We ran PBE0-D3(BJ)//ωB97X-D3(BJ) on the gas-phase dissociative ionization e⁻ + C7F8 → C6F5⁺ + CF3 + 2 e⁻ (parent molecule: octafluorotoluene) (remark: a ground state's spin is unsure) and found that its thermochemical threshold at 0 K is 13.93 eV.

When the gas-phase dissociative ionization e⁻ + YI → Y + I⁺ + 2 e⁻ is calculated with CCSD(T)//ωB97X-D3(BJ) (remark: not checked against measurements; includes a large, rough spin-orbit shift; an atom's spin-orbit lowering may be too small), the thermochemical threshold at 0 K is 13.93 eV.

We ran B2GP-PLYP-D3(BJ)//ωB97X-D3(BJ) on the gas-phase dissociative electron attachment e⁻ + MoCp(allyl) → Mo(allyl)⁻ + Cp (remark: not checked against measurements; a ground state's spin is unsure) and found that its thermochemical threshold at 0 K is 3.83 eV.

We ran ωB97M-V//ωB97X-D3(BJ) on the gas-phase dissociative ionization e⁻ + nBuSH → CH3CH2CH2CHSH⁺ + H + 2 e⁻ (parent molecule: 1-butanethiol) (remark: not checked against measurements) and found that its thermochemical threshold at 0 K is 10.61 eV.

When the gas-phase dissociative ionization e⁻ + RhCp(thf) → Rh(thf) + Cp⁺ + 2 e⁻ (thf: tetrahydrofuran) is calculated with B2GP-PLYP-D3(BJ)//ωB97X-D3(BJ) (remark: not checked against measurements; a ground state's spin is unsure), the thermochemical threshold at 0 K is 11.73 eV.

When the gas-phase dissociative electron attachment e⁻ + GaMe2(NSi2H6) → GaMe(NSi2H6) + CH3⁻ is calculated with CCSD(T)//ωB97X-D3(BJ) (remark: not checked against measurements), the thermochemical threshold at 0 K is 3.23 eV.

We ran ωB97M-V//ωB97X-D3(BJ) on the dissociative attachment process e + RuH(PF₃)₄ → H⁻ + Ru(PF₃)₄ in the gas phase (remark: not checked against measurements) and found that its thermochemical threshold at 0 K is 2.03 eV.

When the gas-phase dissociative electron attachment e⁻ + InH2(NHMe) → InH2 + NHMe⁻ is calculated with r²SCAN-D4//ωB97X-D3(BJ) (remark: not checked against measurements), the thermochemical threshold at 0 K is 2.47 eV.

When the electron-induced dipolar dissociation of gaseous C₂F₆ into F⁻ and C₂F₅⁺ (parent molecule: hexafluoroethane) is calculated with B2GP-PLYP-D3(BJ)//ωB97X-D3(BJ) (remark: not checked against measurements), the thermochemical threshold at 0 K is 11.17 eV.

When the gas-phase dissociative electron attachment e⁻ + AsFCl2 → AsFCl⁻ + Cl is calculated with ωB97M-V//ωB97X-D3(BJ) (remark: not checked against measurements), the thermochemical threshold at 0 K is 1.83 eV.

When the gas-phase dissociative electron attachment e⁻ + NiCl2(C2H4) → NiCl(C2H4) + Cl⁻ is calculated with ωB97M-V//ωB97X-D3(BJ) (remark: not checked against measurements), the thermochemical threshold at 0 K is -0.91 eV.

We ran B2GP-PLYP-D3(BJ)//ωB97X-D3(BJ) on the gas-phase DEA reaction B₂Br₄ + e⁻ → BBr₂BBr⁻ + Br (parent molecule: diboron tetrabromide) (remark: not checked against measurements; a ground state's spin is unsure) and found that its thermochemical threshold at 0 K is 2.20 eV.

When the gas-phase dissociative electron attachment e⁻ + Ta(NtBu)(NEtMe)2 → Ta(NtBu)(NEtMe)⁻ + NEtMe is calculated with r²SCAN-D4//ωB97X-D3(BJ) (remark: not checked against measurements), the thermochemical threshold at 0 K is 3.27 eV.

We ran ωB97M-V//ωB97X-D3(BJ) on the gas-phase ion-pair formation e⁻ + SiH2Ph → SiHPh⁺ + H⁻ + e⁻ (remark: not checked against measurements) and found that its thermochemical threshold at 0 K is 9.82 eV.

We ran ωB97M-V//ωB97X-D3(BJ) on the gas-phase dissociative electron attachment e⁻ + Si(nPr)F3 → SiF3 + nPr⁻ (remark: not checked against measurements) and found that its thermochemical threshold at 0 K is 4.34 eV.

We ran PBE0-D3(BJ)//ωB97X-D3(BJ) on the reaction CO₂(g) + e⁻ → CO⁺(g) + O(g) + 2e⁻ (remark: not checked against measurements) and found that its thermochemical threshold at 0 K is 19.69 eV.

When the gas-phase dissociative ionization e⁻ + AlMe2(SH) → AlMe2⁺ + SH + 2 e⁻ is calculated with CCSD(T)//ωB97X-D3(BJ) (remark: not checked against measurements), the thermochemical threshold at 0 K is 10.39 eV.

We ran CCSD(T)//ωB97X-D3(BJ) on the gas-phase ion-pair formation e⁻ + AlMe2(nBu) → AlMe2⁻ + nBu⁺ (rearranged) + e⁻ (remark: not checked against measurements) and found that its thermochemical threshold at 0 K is 9.52 eV.

When the gas-phase dissociative ionization e⁻ + ZnCl(NMe2) → ZnCl⁺ + NMe2 + 2 e⁻ is calculated with ωB97M-V//ωB97X-D3(BJ) (remark: not checked against measurements), the thermochemical threshold at 0 K is 11.70 eV.

We ran B2GP-PLYP-D3(BJ)//ωB97X-D3(BJ) on the gas-phase dissociative ionization e⁻ + Si(CH2SiMe3)(OMe)3 → Si(CH2SiMe3)(OMe)2⁺ + OCH3 + 2 e⁻ (remark: not checked against measurements) and found that its thermochemical threshold at 0 K is 10.72 eV.

We ran PBE0-D3(BJ)//ωB97X-D3(BJ) on the gas-phase DEA reaction ZrF₄ + e⁻ → ZrF₃⁻ + F (remark: not checked against measurements) and found that its thermochemical threshold at 0 K is 5.68 eV.

When the gas-phase dissociative ionization e⁻ + SiH3(iPr) → SiH2(iPr) + H⁺ + 2 e⁻ is calculated with r²SCAN-D4//ωB97X-D3(BJ) (remark: not checked against measurements), the thermochemical threshold at 0 K is 17.34 eV.

When the gas-phase dissociative ionization e⁻ + Hdmamp → dmamp⁺ (rearranged) + H + 2 e⁻ (parent molecule: 1-dimethylamino-2-methyl-2-propanol, dmamp: 1-dimethylamino-2-methyl-2-propoxyl radical) is calculated with PBE0-D3(BJ)//ωB97X-D3(BJ), the thermochemical threshold at 0 K is 9.06 eV.

When the gas-phase DEA reaction AlHCl₂ + e⁻ → AlHCl⁻ + Cl is calculated with B2GP-PLYP-D3(BJ)//ωB97X-D3(BJ) (remark: not checked against measurements), the thermochemical threshold at 0 K is 3.52 eV.

When the gas-phase dissociative electron attachment e⁻ + InMeBr2 → InMeBr + Br⁻ is calculated with ωB97M-V//ωB97X-D3(BJ) (remark: not checked against measurements), the thermochemical threshold at 0 K is 0.15 eV.

We ran ωB97M-V//ωB97X-D3(BJ) on the gas-phase electron-impact dissociative ionization SeO(OH)₂ + e⁻ → OH⁺ + SeO(OH) + 2e⁻ (remark: not checked against measurements) and found that its thermochemical threshold at 0 K is 15.81 eV.

When the gas-phase DEA reaction GeF₂(OH)₂ + e⁻ → GeF(OH)₂⁻ + F is calculated with B2GP-PLYP-D3(BJ)//ωB97X-D3(BJ) (remark: not checked against measurements), the thermochemical threshold at 0 K is 2.56 eV.

We ran CCSD(T)//ωB97X-D3(BJ) on the dissociative attachment process e + BOF → O⁻ + BF in the gas phase (remark: not checked against measurements) and found that its thermochemical threshold at 0 K is 5.89 eV.

When the gas-phase ion-pair formation e⁻ + TaCl4(SMe) → TaCl3(SMe)⁺ + Cl⁻ + e⁻ is calculated with B2GP-PLYP-D3(BJ)//ωB97X-D3(BJ) (remark: not checked against measurements), the thermochemical threshold at 0 K is 7.02 eV.

We ran ωB97M-V//ωB97X-D3(BJ) on the fragmentation of an isolated SnF₃(OH) molecule into SnF₃⁻ and OH upon electron attachment (remark: not checked against measurements) and found that its thermochemical threshold at 0 K is -0.54 eV.

We ran ωB97M-V//ωB97X-D3(BJ) on the gas-phase dissociative ionization e⁻ + In(allyl)Me → InMe⁺ + allyl + 2 e⁻ (remark: not checked against measurements) and found that its thermochemical threshold at 0 K is 7.92 eV.

When the gas-phase ion-pair formation e⁻ + Hf(SiH3)4 → Hf(SiH3)3⁺ (rearranged) + SiH3⁻ + e⁻ is calculated with ωB97M-V//ωB97X-D3(BJ) (remark: not checked against measurements), the thermochemical threshold at 0 K is 7.76 eV.